| formula | case | method | net spin on the atom (in its Voronoi cell) [electrons] |
|---|---|---|---|
| baddeleyite-type HfO$_2$ | complex formed by a Nb substitutional on Hf and a S substitutional on O, charge 0, spin 1/2, on the O site with 3 Hf at a mean 2.08 Å, about C1 symmetry, nucleus: Hf with 6 O at 2.04 to 2.34 Å and 1 S at 2.38 Å, 4.41 Å from the atom with the most spin | DD-PBE0 on HSE06 geometries | 0.009 |